Computed values

[PBEsol] Ag2Se in Cmcm, (100) surface, 9.2 Å film: surface energy = 0.2 J/m²
[HSE06@PBE] CdHgBeTe3 in P3m1, (11-20) surface, 6.7 Å film: ionization potential = 5.7 eV
[HSE06@PBE] In₄ZnCdO₈ in No. 216, neutral interstitial O, 28-atom supercell: computed gap between filled and empty levels = 1.986 eV
[LDA] Mo3S5Se in Cm (remark: doubtful: it includes the strain energy of another functional's geometry): formation energy = -1.1 eV per atom
[SCAN] Co3NiSi8 in Pm-3m, Sn substituting for Si, 1 in 16 (remark: doubtful: it includes the strain energy of another functional's geometry): substitution energy = 1.7 eV
[optB86b-vdW] NiCoGeSi in No. 31, (010) slab, thickness t = 5.3 Å: work function = 4.8 eV
[HSE06@PBE] chalcopyrite InGaP2 in I-42d, (110) surface, 8.0 Å film: computed band gap = 1.9 eV [measured: InGaP2 (phase not stated): band gap 1.83 eV (p-type)]
[WC] HfZrO4 in I41/a, neutral Zr interstitial, 24-atom cell, from the pure elements (remark: doubtful: it includes the strain energy of another functional's geometry): formation energy = 2.7 eV
[PBE] SrCaMo2O8 in I-4: formation energy = -2.5 eV per atom
[PBEsol] elemental iron (Fe) in No. 225 (remark: doubtful): density of states within about 0.2 eV of the Fermi level = 1.601 states/eV per atom, mean Fermi velocity = 3.779 10⁵ m/s
[PW91] W₂GeSi₃ in No. 38, (010) slab, thickness t = 4.6 Å: density of states within about 0.2 eV of the Fermi level = 0.858 states/eV per atom
[PBE+D3(BJ)] MoTaS₂Te₂ in No. 156: lattice constant a = 3.394 Å, lattice constant c = 12.75 Å
[PBE] Al₄Mg in No. 166, (10-11) slab, thickness t = 7.6 Å: surface energy = 0.8 J/m²
[PBEsol] Ti5Ga3 in P63/mcm: density of states within about 0.4 eV of the Fermi level = 0.956 states/eV per atom
[PBE+D3(BJ)] Sn₂SSe₃ in No. 6: mean spacing of the layers = 5.960 Å
[LDA] Ni₂ZnO₄ in No. 227: formation energy = -1.3 eV per atom
[r2SCAN] NbTaC₂ in No. 166: volume = 11 Å³ per atom
[PBE] CrGeTe₂, (10-10) film, thickness: approx. 11 Å, indexing: ordered cell: work function = 4.4 eV
[r2SCAN+rVV10] AlInCu₂O₄ in No. 164, (10-10) slab, thickness t = 8.0 Å: computed smallest direct gap = 1.225 eV
[PBEsol] SnTiBa₂O₆ in No. 225, neutral O monovacancy, vs. pure elements, 30 atoms/cell: formation energy = 3.8 eV
[PW91] ZnSc₂GeO₆ in No. 146: computed widest gap near the Fermi level = 3.355 eV, computed gap between filled and empty levels = 3.355 eV
[PET-OMat-S (machine-learned potential)] 2H-moly disulfide, neutral S monovacancy, biaxially strained by +2.4% in the (0001) plane, supercell of 24 atoms, molybdenum-rich (remark: doubtful: it includes the strain energy of another functional's geometry): formation energy = 1.6 eV
[r2SCAN] ScInO₃ in No. 161: formation energy = -2.8 eV per atom
[EAM (force field)] Ni2Cu5 in R-3m, (11-20) surface, 6.3 Å film: surface energy = 2.5 J/m²